Crystal; Case; Theory; Remark; Segregation energy relative to the equivalent site in bulk RuAl (negative if bound), most stable site [eV]
Ta substituting for Ru at the Σ5 (310)[001] symmetric tilt grain boundary in CsCl-type RuAl; 1.18 solute atoms per nm²; DFT-PBEsol; not checked against measurements; -1.44